DFT results

a SrGaSiH(11-20) slab in P3m1, no. 156 (d<sub>slab</sub> = 4.2 Å) was studied in DFT (PBE), where its ionization energy equals 3.88 eV.